{"formula": "corundum-type indium oxide(0001) surface", "case": "7.4 Å thick layer", "xc": "GGA-PBE", "average distance from each atom to its closest neighbor [Å]": 2.089, "slab thickness between the outermost nuclei [Å]": 4.965, "closest atom–atom distance [Å]": 2.010}
{"formula": "scandium monosulfide (ScS)", "sg": "Immm", "case": "biaxially strained by -0.75% in the (110) plane", "xc": "GGA-PBEsol", "length of lattice vector a [Å]": 3.616, "unit cell dimension b [Å]": 3.667, "lattice parameter c [Å]": 5.114}
{"formula": "ordered Ga0.2Al0.8P(11-20) surface", "sg": "R3m", "case": "7.7 Å thick layer", "xc": "PBEsol+D3", "EA [eV]": 4.29}
{"formula": "MgHgSeTe(11-20) surface", "sg": "P3m1", "case": "6.7 Å thick layer", "xc": "HSEsol", "EA [eV]": 3.95}